Computed values

With r²SCAN, we obtain for a Si dangling bond (backed by two O and one Si) with As in place of the Si near the interface of SiO2 on Si(001) (model 2) (0.9 Å into the amorphous SiO2 from interface 1) (remark: one site in one model; shallow levels aren't counted) an equilibrium charge state for any Fermi level position in the Si gap of 0.00 e.